{"compound": "PdCo2NiGe4", "space_group": "Pm", "method": "MACE-MPA-0 (machine-learned potential)", "shear modulus (VRH average) [GPa]": 58.60, "isotropic Young's modulus in the Voigt–Reuss–Hill (VRH) scheme [GPa]": 153.3, "Hill-averaged Poisson ratio": 0.308, "longitudinal wave speed cL in a polycrystal [km s⁻¹]": 4.995, "transverse sound velocity vt of the polycrystalline aggregate [km s⁻¹]": 2.632, "Debye temperature ΘD from the average sound velocity [K]": 362.9}
{"compound": "wurtzite CdO", "space_group": "P63mc", "system": "started as wurtzite", "method": "SevenNet-l3i5 (machine-learned potential)", "shear modulus (VRH average) [GPa]": 19.79, "isotropic Young's modulus in the Voigt–Reuss–Hill (VRH) scheme [GPa]": 55.66, "c11 [GPa]": 132.0, "c12 [GPa]": 91.87, "c13 [GPa]": 83.39, "c33 [GPa]": 112.8}
{"compound": "Pd5Rh", "space_group": "Cmmm", "method": "PET-OMat-S (machine-learned potential)", "shear modulus (VRH average) [GPa]": 55.11, "isotropic Young's modulus in the Voigt–Reuss–Hill (VRH) scheme [GPa]": 148.6, "Hill-averaged Poisson ratio": 0.348, "longitudinal wave speed cL in a polycrystal [km s⁻¹]": 4.504, "transverse sound velocity vt of the polycrystalline aggregate [km s⁻¹]": 2.175, "Debye temperature ΘD from the average sound velocity [K]": 294.6}
{"compound": "Fe4MnRuPt4Ni2", "space_group": "P4mm", "method": "PET-OMat-S (machine-learned potential)", "shear modulus (VRH average) [GPa]": 83.99, "isotropic Young's modulus in the Voigt–Reuss–Hill (VRH) scheme [GPa]": 215.8, "c11 [GPa]": 296.7, "c12 [GPa]": 55.93, "c13 [GPa]": 137.7, "c33 [GPa]": 252.3}
{"compound": "AsB2Sb", "space_group": "R3m", "method": "PET-OMAD-S (machine-learned potential)", "shear modulus (VRH average) [GPa]": 83.15, "isotropic Young's modulus in the Voigt–Reuss–Hill (VRH) scheme [GPa]": 200.6, "c11 [GPa]": 231.7, "c12 [GPa]": 58.40, "c13 [GPa]": 44.82, "c33 [GPa]": 264.4}
{"compound": "Al3AsBi4In2", "space_group": "R3m", "method": "PET-MAD-S 1.6 (machine-learned potential)", "shear modulus (VRH average) [GPa]": 22.94, "isotropic Young's modulus in the Voigt–Reuss–Hill (VRH) scheme [GPa]": 58.70, "c11 [GPa]": 79.57, "c12 [GPa]": 28.83, "c13 [GPa]": 24.17, "c33 [GPa]": 85.73}
{"compound": "Ir2Ta", "space_group": "Cmmm", "method": "PET-OMat-S (machine-learned potential)", "shear modulus (VRH average) [GPa]": 136.9, "isotropic Young's modulus in the Voigt–Reuss–Hill (VRH) scheme [GPa]": 355.0, "Hill-averaged Poisson ratio": 0.296, "longitudinal wave speed cL in a polycrystal [km s⁻¹]": 4.842, "transverse sound velocity vt of the polycrystalline aggregate [km s⁻¹]": 2.606, "Debye temperature ΘD from the average sound velocity [K]": 347.3}
{"compound": "ScSb5Te9", "space_group": "P3m1", "method": "rVV10", "shear modulus (VRH average) [GPa]": 19.63, "isotropic Young's modulus in the Voigt–Reuss–Hill (VRH) scheme [GPa]": 49.44, "c11 [GPa]": 69.25, "c12 [GPa]": 20.15, "c13 [GPa]": 22.75}
{"compound": "Ca2N2Sr", "space_group": "P-3m1", "method": "vdW-DF3-opt2", "shear modulus (VRH average) [GPa]": 31.12, "isotropic Young's modulus in the Voigt–Reuss–Hill (VRH) scheme [GPa]": 81.12, "c11 [GPa]": 125.8, "c12 [GPa]": 52.96, "c13 [GPa]": 51.84}
{"compound": "Al4IrNi2Rh", "space_group": "Pmm2", "method": "MACE-MPA-0 (machine-learned potential)", "shear modulus (VRH average) [GPa]": 78.51, "isotropic Young's modulus in the Voigt–Reuss–Hill (VRH) scheme [GPa]": 207.6, "Hill-averaged Poisson ratio": 0.322, "longitudinal wave speed cL in a polycrystal [km s⁻¹]": 5.979, "transverse sound velocity vt of the polycrystalline aggregate [km s⁻¹]": 3.062, "Debye temperature ΘD from the average sound velocity [K]": 435.4}
{"compound": "AsGaIn2P2", "space_group": "Cm", "method": "GGA-PBEsol", "shear modulus (VRH average) [GPa]": 35.15, "isotropic Young's modulus in the Voigt–Reuss–Hill (VRH) scheme [GPa]": 89.83, "Hill-averaged Poisson ratio": 0.278, "empirical-model Hv [GPa]": 5.308, "longitudinal wave speed cL in a polycrystal [km s⁻¹]": 4.801}
{"compound": "ordered CdMnSe0.5Te1.5", "space_group": "P3m1", "method": "MACE-MPA-0 (machine-learned potential)", "shear modulus (VRH average) [GPa]": 12.58, "isotropic Young's modulus in the Voigt–Reuss–Hill (VRH) scheme [GPa]": 33.97, "c11 [GPa]": 57.95, "c12 [GPa]": 33.01, "c13 [GPa]": 24.57, "c33 [GPa]": 60.60}
{"compound": "Br6HfSn", "space_group": "C2/m", "method": "vdW-DF", "shear modulus (VRH average) [GPa]": 7.38, "isotropic Young's modulus in the Voigt–Reuss–Hill (VRH) scheme [GPa]": 18.88, "Hill-averaged Poisson ratio": 0.279}
{"compound": "Mg3SnY4", "space_group": "R-3m", "method": "PET-OMAD-S (machine-learned potential)", "shear modulus (VRH average) [GPa]": 22.24, "isotropic Young's modulus in the Voigt–Reuss–Hill (VRH) scheme [GPa]": 57.52, "c11 [GPa]": 92.33, "c12 [GPa]": 29.79, "c13 [GPa]": 16.07, "c33 [GPa]": 107.9}
{"compound": "Co3FeNi4", "space_group": "Immm", "method": "PET-OMat-S (machine-learned potential)", "shear modulus (VRH average) [GPa]": 88.61, "isotropic Young's modulus in the Voigt–Reuss–Hill (VRH) scheme [GPa]": 228.4, "Hill-averaged Poisson ratio": 0.289, "longitudinal wave speed cL in a polycrystal [km s⁻¹]": 5.789, "transverse sound velocity vt of the polycrystalline aggregate [km s⁻¹]": 3.156, "Debye temperature ΘD from the average sound velocity [K]": 472.6}
{"compound": "MoNb2Si4Zr", "space_group": "R-3m", "method": "PET-OMAD-S (machine-learned potential)", "shear modulus (VRH average) [GPa]": 30.41, "isotropic Young's modulus in the Voigt–Reuss–Hill (VRH) scheme [GPa]": 85.32, "c11 [GPa]": 194.9, "c12 [GPa]": 119.8, "c13 [GPa]": 136.2, "c33 [GPa]": 151.2}
{"compound": "Co6RuNi", "space_group": "Pmm2", "method": "MACE-MPA-0 (machine-learned potential)", "shear modulus (VRH average) [GPa]": 97.65, "isotropic Young's modulus in the Voigt–Reuss–Hill (VRH) scheme [GPa]": 253.8, "Hill-averaged Poisson ratio": 0.300, "longitudinal wave speed cL in a polycrystal [km s⁻¹]": 6.025, "transverse sound velocity vt of the polycrystalline aggregate [km s⁻¹]": 3.221, "Debye temperature ΘD from the average sound velocity [K]": 477.0}
{"compound": "AgCrNi2", "space_group": "F222", "method": "MACE-MPA-0 (machine-learned potential)", "shear modulus (VRH average) [GPa]": 53.03, "isotropic Young's modulus in the Voigt–Reuss–Hill (VRH) scheme [GPa]": 139.7, "highest Gamma-point phonon wavenumber of the calculated cell [1/cm]": 246.7, "Hill-averaged Poisson ratio": 0.317, "longitudinal wave speed cL in a polycrystal [km s⁻¹]": 4.809, "transverse sound velocity vt of the polycrystalline aggregate [km s⁻¹]": 2.489}
{"compound": "Ru2RhNi2Ti5", "space_group": "R-3m", "method": "SevenNet-l3i5 (machine-learned potential)", "shear modulus (VRH average) [GPa]": 37.98, "isotropic Young's modulus in the Voigt–Reuss–Hill (VRH) scheme [GPa]": 106.8, "c11 [GPa]": 251.9, "c12 [GPa]": 167.6, "c13 [GPa]": 147.0, "c33 [GPa]": 267.4}
{"compound": "Ni7Pb", "space_group": "Fm-3m", "method": "PET-OMat-S (machine-learned potential)", "shear modulus (VRH average) [GPa]": 61.82, "isotropic Young's modulus in the Voigt–Reuss–Hill (VRH) scheme [GPa]": 165.1, "c11 [GPa]": 216.8, "c12 [GPa]": 142.3, "c44 [GPa]": 86.80, "Hill-averaged Poisson ratio": 0.335}
{"compound": "Ga5Sb3Se3", "space_group": "Pmm2", "method": "PET-MAD-S 1.6 (machine-learned potential)", "shear modulus (VRH average) [GPa]": 21.18, "isotropic Young's modulus in the Voigt–Reuss–Hill (VRH) scheme [GPa]": 52.79, "Hill-averaged Poisson ratio": 0.246, "longitudinal wave speed cL in a polycrystal [km s⁻¹]": 3.516, "transverse sound velocity vt of the polycrystalline aggregate [km s⁻¹]": 2.041, "Debye temperature ΘD from the average sound velocity [K]": 221.4}
{"compound": "CoFe6W", "space_group": "Fmmm", "method": "PET-OMat-S (machine-learned potential)", "shear modulus (VRH average) [GPa]": 55.23, "isotropic Young's modulus in the Voigt–Reuss–Hill (VRH) scheme [GPa]": 136.0, "Hill-averaged Poisson ratio": 0.232, "longitudinal wave speed cL in a polycrystal [km s⁻¹]": 3.890, "transverse sound velocity vt of the polycrystalline aggregate [km s⁻¹]": 2.300, "Debye temperature ΘD from the average sound velocity [K]": 336.2}
{"compound": "BaAl2Fe2O7", "space_group": "P63/m", "system": "at 4.5 GPa", "method": "MACE-MPA-0 (machine-learned potential)", "shear modulus (VRH average) [GPa]": 58.83, "isotropic Young's modulus in the Voigt–Reuss–Hill (VRH) scheme [GPa]": 153.2, "c11 [GPa]": 201.3, "c12 [GPa]": 103.3, "c13 [GPa]": 76.57, "c33 [GPa]": 242.3}
{"compound": "CoFeNi6", "space_group": "Pmm2", "method": "MACE-MPA-0 (machine-learned potential)", "shear modulus (VRH average) [GPa]": 95.96, "isotropic Young's modulus in the Voigt–Reuss–Hill (VRH) scheme [GPa]": 249.8, "Hill-averaged Poisson ratio": 0.302, "longitudinal wave speed cL in a polycrystal [km s⁻¹]": 6.205, "transverse sound velocity vt of the polycrystalline aggregate [km s⁻¹]": 3.307, "Debye temperature ΘD from the average sound velocity [K]": 493.9}